DFT results

r2SCAN + Landauer transport predicts that Cl at the Σ9 (221)[1-10] symmetric tilt grain boundary in fcc Rh (substituting for Rh, 2.31 solute atoms per nm²) (remark: this method missed its lab check on pure metals' clean boundaries; may not be converged) has a ΔRA relative to the clean boundary of 0.061 fΩ m², a RA product of 0.465 fΩ m², a mean electron reflectivity of 51.2 % and a Landauer G/A of 1.101 ×10¹⁵ S/m².

ωB97X-D3(BJ) gives gaseous ZrBr2 (name: zirconium dibromide) a central atom–ligand distance d(Zr–Br) of 2.495 angstrom and a Br–Zr–Br angle of 148 deg.

r2SCAN+rVV10 gives wurtzite-structure Al0.67Sc0.33N containing 8.33 at.% zinc and 8.33 at.% hafnium relative to total cations (stress-free, one quasi-random Al24Sc16Hf4Zn4N48 cell, single domain) (remark: functionals disagree widely) a clamped-ion e33 of -0.52 C/m² and an internal-strain contribution to the piezoelectric constant e33 of 3.69 C/m².

r2SCAN-D4//ωB97X-D3(BJ) predicts that the gas-phase dissociation TaCl(NMe2) → Ta(NMe2) + Cl (remark: not checked against measurements; a ground state's spin is unsure) has an energy required to break the bond at T = 0 K of 5.18 eV.

DFT (PBEsol) predicts that wurtzite-type Ga0.75Sc0.25N with lutetium substituted on 8.33% of the cation sites (stress-free, one quasi-random Ga32Sc12Lu4N48 cell, single domain) (remark: not checked against measurements) has a second-order elastic constant C11 of 265 GPa, a second-order elastic constant C12 of 136 GPa, a second-order elastic constant C13 of 118 GPa, a second-order elastic constant C33 of 214 GPa and a second-order elastic constant C44 of 72 GPa.

scalar-relativistic r2SCAN predicts that the Li–Zn pair (neutral atoms, isolated) (lowest electronic state found, the interaction energy over the bare nuclei's repulsion) (remark: not checked against measurements) has a screening function at r = 0.7 Å of 0.0389, a screening function at r = 0.8 Å of 0.0273, a screening function at r = 0.9 Å of 0.0197, a screening function at r = 1 Å of 0.0146, a screening function at r = 1.1 Å of 0.0112 and a screening function at r = 1.2 Å of 0.00872.

LAK on r2SCAN geometries predicts that an O atom (bonded to 4 In; 2.59 Å from the defect) at an O vacancy (charge 0; the missing O was bonded to 2 In and 2 Zn; nearest metals In at 2.1 Å, Zn at 2.1 Å, Zn at 2.6 Å, In at 3.2 Å and In at 3.5 Å) in amorphous In-Ga-Zn oxide (In:Ga:Zn = 4:2:3) (remark: such values missed their lab check; a learned potential made the glass; it may ionize in a larger cell; includes a lasting rearrangement of the glass) has a C_Q(¹⁷O) of -3.33 MHz.

hybrid DFT (HSE06) predicts that interstitial hydrogen in amorphous indium gallium oxide (In:Ga = 1:2) (180-atom sample no. 8) (remark: a learned potential made the glass; not checked against measurements; the RPA puts such levels lower in energy) has a level depth EC − ε(+1/-1) with each charge at its own most stable site (charge -1 limited to the hydride form) of -0.89 eV and an energy separation EC − ET for the +1/-1 transition between the lowest-energy sites of the two charge states of -0.47 eV.

ωB97M-V//ωB97X-D3(BJ) predicts that gaseous CHF=CH (name: 2-fluorovinyl radical) has a cation relaxation energy (E_rearranged − E_neutral geometry) of -2.01 eV and a negative-ion energy change on relaxing from the neutral's geometry of -0.58 eV.

r2SCAN+SOC gives orthorhombic LaPt (No. 63) (r2SCAN structure, axes a < c < b) a resistivity–mean free path product for transport along a, constant-λ approximation of 11.8 ×10⁻¹⁶ Ω m², a b-axis ρ₀λ figure of merit in the constant-mean-free-path approximation of 20.0 ×10⁻¹⁶ Ω m², a product of bulk resistivity and electron mean free path for current along c, with constant mean free path of 9.29 ×10⁻¹⁶ Ω m² and a resistivity × mean free path (constant MFP, based on direction-averaged conductivity) of 12.4 ×10⁻¹⁶ Ω m².

DFT (PBEsol) gives In on Cu's site at the 1/2⟨110⟩ 60° dislocation in Cu (Fm-3m) (Burgers vector 1/2⟨110⟩, line along ⟨110⟩, glide plane (111), one defect per 7.6 Å of line) (remark: the same calculation in r2SCAN missed its lab check) a binding energy to the dislocation (positive = attractive) of 0.44 eV.

r2SCAN with HSE06 band edges predicts that Br on O's site in bixbyite In2O3 (Ia-3) (remark: a further charge may be stable; this method missed its lab check) has a q_max (stable charge states) of 1 e and a lowest thermodynamically stable charge state of 0.00 e.